Computed values

formula & space group & system & theory & remark & result \\
\hline
monoclinic hafnia & #14 & La_{Hf}-Zr_{Hf} pair, charge +1, spin 1, about C1 symmetry, nucleus: La with 7 O at 2.31 to 2.42 Å, part of the defect, 2.34 Å from the atom with the most spin & PBEsol on HSE06 geometries & - & net spin on the atom (in its Voronoi cell) 0.046 electrons \\
rutile SnO2 & P42/mnm & Cu on Sn's site, charge 0, spin 3/2, about C2v symmetry, nucleus: Sn with 6 O at 2.02 to 2.22 Å, 3.92 Å from the atom with the most spin, mean of 2 alike & hybrid DFT (HSE06) & the ground state is unsure & net spin on the atom (in its Voronoi cell) -0.006 electrons; net s spin on the atom (in its PAW sphere) -0.003 electrons; net p spin on the atom (in its PAW sphere) -0.006 electrons; net d spin on the atom (in its PAW sphere) -0.002 electrons; net f spin on the atom (in its PAW sphere) 0.001 electrons \\
4H-silicon carbide & #186 & Al_{Si}-Sc_{Si} pair, 4H polytype, charge -1, spin 1/2, on the hexagonal site of Si and the quasi-cubic site of Si, about Cs symmetry, nucleus: Si with 4 C at 1.85 to 1.91 Å, 3.36 Å from the atom with the most spin, mean of 2 alike & r2SCAN on HSE06 geometries & - & net spin on the atom (in its Voronoi cell) -0.001 electrons \\
zinc blende Si0.5Ge0.5 & - & P_{Ge}-O_{i} pair, an ordered alloy, charge 0, spin 1/2, about Cs symmetry, nucleus: Si with 4 Ge at 2.40 to 2.41 Å, 5.99 Å from the atom with the most spin, mean of 2 alike & r2SCAN on HSE06 geometries & this charge is never the stable one; probably depends on the cell's size; sensitive to the k-mesh & net spin on the atom (in its Voronoi cell) 0.015 electrons \\
diamond cubic Si & Fd-3m & interstitial Mg, charge +1, spin 1/2, about Td symmetry, nucleus: Si with 4 Si at 2.35 to 2.36 Å, 7.09 Å from the atom with the most spin, mean of 12 alike & PBEsol on HSE06 geometries & probably depends on the cell's size; sensitive to the k-mesh & net spin on the atom (in its Voronoi cell) 0.005 electrons \\
ordered Hf0.5Zr0.5O2 & #7 & Ag_{Hf} center, polar orthorhombic phase, Hf and Zr in alternate (001) planes, charge -2, spin 1/2, about C1 symmetry, nucleus: Hf with 7 O at 2.05 to 2.26 Å, 3.7 Å from the atom with the most spin & hybrid DFT (HSE06) & - & net spin on the atom (in its Voronoi cell) 0.001 electrons; net d spin on the atom (in its PAW sphere) 0.001 electrons \\
cubic diamond (carbon) & - & Ag_{C} center, charge 0, spin 3/2, about Td symmetry, nucleus: C with 3 C at 1.49 Å and 1 Ag at 1.90 Å, 1.9 Å from the atom with the most spin, mean of 4 alike & r2SCAN on HSE06 geometries & - & net spin on the atom (in its Voronoi cell) 0.413 electrons \\
baddeleyite (zirconium dioxide) & - & Y_{Zr} center, charge 0, spin 1/2, about C1 symmetry, nucleus: Y with 7 O at 2.17 to 2.37 Å, part of the defect, 2.37 Å from the atom with the most spin & DD-PBE0 on HSE06 geometries & a lower, rearranged state exists & net spin on the atom (in its Voronoi cell) -0.005 electrons \\
ZrSiO4 & I41/amd & Al on Si's site next to Y on Zr's site, charge -1, spin 1/2, about Cs symmetry, nucleus: Si with 4 O at 1.62 to 1.63 Å, 3.41 Å from the atom with the most spin & DD-PBE0 on HSE06 geometries & - & net spin on the atom (in its Voronoi cell) 0.000 electrons \\
β-gallium(III) oxide & - & Si_{Ga}-Ti_{Ga} pair, charge +1, spin 1/2, on the Ga site with 4 O at a mean 1.84 Å and the Ga site with 6 O at a mean 2.00 Å, about Cs symmetry, nucleus: Ti with 6 O at 1.96 to 2.14 Å, part of the defect and with the most spin & hybrid DFT (HSE06) & - & net spin on the atom (in its Voronoi cell) 0.901 electrons; net s spin on the atom (in its PAW sphere) 0.007 electrons; net p spin on the atom (in its PAW sphere) 0.007 electrons; net d spin on the atom (in its PAW sphere) 0.871 electrons \\
hexagonal La2O3 & P-3m1 & F on O's site next to Hf on La's site, charge -1, spin 1/2, on the O site with 6 La at a mean 2.73 Å, about C1 symmetry, nucleus: F with 5 La at 2.59 to 2.95 Å and 2 O at 2.92 to 2.97 Å, part of the defect, 2.76 Å from the atom with the most spin & r2SCAN on HSE06 geometries & the cell is far too small for this state & net spin on the atom (in its Voronoi cell) 0.002 electrons \\
ZB gallium(III) arsenide & - & Si_{As}-v_{As} pair, charge -1, spin 1/2, about C1 symmetry, nucleus: Ga with 4 As at 2.44 to 2.46 Å, 4.12 Å from the atom with the most spin & hybrid DFT (HSE06) & this charge is never the stable one & net spin on the atom (in its Voronoi cell) 0.027 electrons; net s spin on the atom (in its PAW sphere) 0.009 electrons; net p spin on the atom (in its PAW sphere) 0.012 electrons; net d spin on the atom (in its PAW sphere) 0.003 electrons \\
wurtzite gallium(III) nitride & - & Fe_{Ga}-Be_{i} pair, charge +1, spin 2, about Cs symmetry, nucleus: N with 1 Be at 1.65 Å, 3 Ga at 1.98 to 2.03 Å and 1 Fe at 2.19 Å, 2.19 Å from the atom with the most spin, mean of 2 alike & r2SCAN on HSE06 geometries & - & net spin on the atom (in its Voronoi cell) 0.064 electrons \\
cubic Y2O3 & Ia-3 & Co on Y's site, charge -2, spin 1, on the Y site with 6 O at a mean 2.28 Å, about C1 symmetry, nucleus: Y with 6 O at 2.21 to 2.36 Å, 3.26 Å from the atom with the most spin & PBEsol on HSE06 geometries & - & net spin on the atom (in its Voronoi cell) -0.024 electrons \\
HfSiO4 & I41/amd & Si on Hf's site next to Ti on Hf's site, charge +1, spin 1/2, about C1 symmetry, nucleus: Hf with 8 O at 2.07 to 2.48 Å, 2.16 Å from the atom with the most spin & DD-PBE0 on HSE06 geometries & - & net spin on the atom (in its Voronoi cell) -0.011 electrons \\
corundum (aluminum oxide) & - & Tc_{Al} center, charge +3, spin 1/2, about C1 symmetry, nucleus: Al with 6 O at 1.84 to 1.95 Å, 3.35 Å from the atom with the most spin & DD-PBE0 on HSE06 geometries & - & net spin on the atom (in its Voronoi cell) 0.004 electrons \\
argutite (germania) & - & Cd_{Ge} center, charge 0, spin 1, about D2h symmetry, nucleus: Cd with 6 O at 2.04 to 2.06 Å, part of the defect and with the most spin & PBEsol on HSE06 geometries & not a gapped ground state in this method & net spin on the atom (in its Voronoi cell) 0.291 electrons \\